Simulation summary

r²SCAN run on Al4Ca (I4/mmm), Al on Ca's site paired with one Ca vacancy (remark: not checked against measurements) finished: pairing energy (Ca vacancy and Al on Ca's site, isolated defects minus complex) = -0.01 eV
B2GP-PLYP-D3(BJ)//ωB97X-D3(BJ) run on gas-phase dissociative ionization e⁻ + NbMe5 → NbMe4⁺ + CH3 + 2 e⁻ (remark: not checked against measurements) finished: Eth (thermochemical, 0 K) = 8.04 eV